DFT results

| Crystal | Symmetry | System | Functional | Remark | Result |
|---|---|---|---|---|---|
| ruthenium monoaluminide | Pm$\bar{3}$m | self-supporting film (orientation (111), thickness 0.43 nm), 5 atomic layers, both faces Al-terminated | PBEsol on rescaled r2SCAN geometries | functionals differ widely on its moments | maximum magnetic moment per atomic site 0.00 μB |
| columbium | Im$\bar{3}$m | self-supporting film (orientation (111), thickness 1.15 nm), 12 atomic layers | RPBE on rescaled r2SCAN geometries | functionals differ widely on its moments | maximum magnetic moment per atomic site 0.00 μB |
| cobalt metal | P6$_3$/mmc | (0001) cleavage through a layer of substitutional V on Co sites, 4.78 V per nm² or 1 per 4 primitive cells of the plane, neutral cell, cut between atomic planes 1.98 Å apart | DFT (PBEsol) | - | largest magnetic moment on any atom after rigid separation by 2.2 Å 1.77 μB; largest local moment μ$_{max}$ in the unrelaxed, widely separated halves 1.76 μB |
| rhodium aluminide | Pm$\bar{3}$m | free-standing wire, 0.44 nm across and running along [111],, 6 atoms per repeat, as Al3Rh3 | r2SCAN meta-GGA | magnetic here, unlike the bulk, perhaps spuriously; its moments gain little, and may vanish with more k-points | maximum magnetic moment per atomic site 0.27 μB; minimum local magnetic moment (negative if antiparallel to the largest) 0.00 μB; net magnetic moment per 6-atom cell (sum of atomic moments) 0.81 μB |